First-principles data

We ran PBEsol+DMFT on rhombohedral NbB$_{2}$ (R-3m, no. 166) and found that its largest persistent d-electron local moment in the paramagnet is 0.113 μB, its largest unscreened (instantaneous) d-shell local moment is 1.685 μB and its quasiparticle mass enhancement 1/Z is 1.079.
When rhombohedral LaFeO$_{3}$ (R-3c, no. 167) (at 2.5 GPa) is calculated with PBEsol+DMFT, the largest persistent d-electron local moment in the paramagnet is 4.625 μB and the largest unscreened (instantaneous) d-shell local moment is 4.658 μB.
When trigonal SrRhO$_{6}$I (P312, no. 149) is calculated with PBEsol+DMFT, the largest persistent d-electron local moment in the paramagnet is 0.000 μB and the largest unscreened (instantaneous) d-shell local moment is 1.035 μB.
When TiAlO3 (titanium aluminum oxide) (R-3, No. 148) ((0001) plane strained biaxially by -0.5%) is calculated with PBEsol+DMFT, the largest persistent d-electron local moment in the paramagnet is 0.609 μB, the largest unscreened (instantaneous) d-shell local moment is 1.362 μB and the quasiparticle mass enhancement 1/Z is 2.127.
When tetragonal Y$_{2}$Ru$_{2}$GeSi (P4mm, no. 99) (at 4 GPa) is calculated with PBEsol+DMFT, the largest persistent d-electron local moment in the paramagnet is 0.085 μB, the largest unscreened (instantaneous) d-shell local moment is 1.437 μB and the quasiparticle mass enhancement 1/Z is 1.051.
When corundum-type Ti2O3 (R-3c) is calculated with PBEsol+DMFT, the largest persistent d-electron local moment in the paramagnet is 0.166 μB, the largest unscreened (instantaneous) d-shell local moment is 1.329 μB and the quasiparticle mass enhancement 1/Z is 1.352.
We ran PBEsol+DMFT on Y2TiIn2 (Immm) (on the lattice of Y2ScIn2) and found that its largest persistent d-electron local moment in the paramagnet is 0.810 μB, its largest unscreened (instantaneous) d-shell local moment is 1.808 μB and its quasiparticle mass enhancement 1/Z is 1.372.
When NaLi2MoF6 (R-3) (+1.5% uniaxial strain along [0001]) is calculated with PBEsol+DMFT, the largest persistent d-electron local moment in the paramagnet is 2.879 μB and the largest unscreened (instantaneous) d-shell local moment is 2.970 μB.
When rhombohedral V$_{3}$N$_{2}$ (R-3c, no. 167) (on the lattice of Nb3N2) is calculated with PBEsol+DMFT, the largest persistent d-electron local moment in the paramagnet is 0.451 μB, the largest unscreened (instantaneous) d-shell local moment is 1.939 μB and the quasiparticle mass enhancement 1/Z is 1.622.
We ran PBEsol+DMFT on cubic Co$_{4}$N (Pm-3m, no. 221) (+3% biaxial strain in the (111) plane, other dimensions held) and found that its largest persistent d-electron local moment in the paramagnet is 1.798 μB and its largest unscreened (instantaneous) d-shell local moment is 1.949 μB.
We ran PBEsol+DMFT on RuAl5 (P4/mmm) and found that its largest persistent d-electron local moment in the paramagnet is 0.038 μB, its largest unscreened (instantaneous) d-shell local moment is 1.349 μB and its quasiparticle mass enhancement 1/Z is 1.021.
When γ-MoC (+1% biaxial strain in the (0001) plane) is calculated with PBEsol+DMFT, the largest persistent d-electron local moment in the paramagnet is 0.000 μB, the largest unscreened (instantaneous) d-shell local moment is 1.707 μB and the quasiparticle mass enhancement 1/Z is 1.064.
When trigonal NiWTe (P3m1, no. 156) is calculated with PBEsol+DMFT, the largest persistent d-electron local moment in the paramagnet is 0.101 μB, the largest unscreened (instantaneous) d-shell local moment is 1.040 μB and the quasiparticle mass enhancement 1/Z is 1.188.
We ran PBEsol+DMFT on VReS3Te (P3m1, No. 156) and found that its largest persistent d-electron local moment in the paramagnet is 0.753 μB, its largest unscreened (instantaneous) d-shell local moment is 1.979 μB and its quasiparticle mass enhancement 1/Z is 1.532.
We ran PBEsol+DMFT on Fe4Al3 (I4/mmm) and found that its largest persistent d-electron local moment in the paramagnet is 1.551 μB, its largest unscreened (instantaneous) d-shell local moment is 2.204 μB and its quasiparticle mass enhancement 1/Z is 3.683.
We ran PBEsol+DMFT on Rh5Ni (P4/mmm) and found that its largest persistent d-electron local moment in the paramagnet is 0.229 μB, its largest unscreened (instantaneous) d-shell local moment is 1.328 μB and its quasiparticle mass enhancement 1/Z is 1.351.